NbV2Sn in Ama2, orthorhombic by DFT-r2SCAN => ρλ product along the least favorable axis 27.6 ×10⁻¹⁶ Ω m², degree of transport spin polarisation -49 %
Ti6NbSb in Amm2, orthorhombic by DFT-r2SCAN => mean Bader basin volume V_Bader of Ti 14.8 Å3, mean Bader basin volume V_Bader of Nb 24.3 Å3, mean Bader basin volume V_Bader of Sb 29.1 Å3
C30H28B2N2O4 in P-1, triclinic by r²SCAN+rVV10 => elastic constant C45 -2.5 GPa, elastic constant C46 -1.3 GPa, elastic constant C56 -2.0 GPa
Pd2RhSe6 in C2/m, monoclinic by r²SCAN+rVV10 => unscreened free-carrier plasma energy ħω_p 2.57 eV, smallest eigenvalue of the unscreened plasma frequency tensor 1.24 eV, lowest plasmon frequency 20.14 eV, total solar absorptance of an opaque surface 48 %, visible light transmittance of a 10 nm film 24 %, width of the energy range where the principal components of Re ε differ in sign 0.00 eV